crystal & method & remark & aluminum-fluorine distance in the activated complex (bond being broken) [Å] & absolute value of the transition-state imaginary frequency, frozen slab [cm⁻¹] & net adsorbate charge at the transition state from Bader analysis [e] & ΔZPE‡ (forward) [eV] \\
\hline
AlCl3F* dissociation to AlCl3* + F* on the RuAl(110) surface exposing both Al and Ru & rev-vdW-DF2 & DFT didn't follow the whole path & 2.20 & 88 & -0.91 & -0.04 \\